compound  symmetry  system  functional  remark  result
trigonal CaMg8Y3  P3m1  neutral interstitial C (C_i), 36-atom cell, from the pure elements  r2SCAN+rVV10  doubtful: it includes the strain energy of another functional's geometry  ΔEf 0.55 eV
orthorhombic Cu2AsSe2S(010)  Cmc21  11.0 Å film  GGA-PBEsol  -  E_surf 0.14 J m⁻²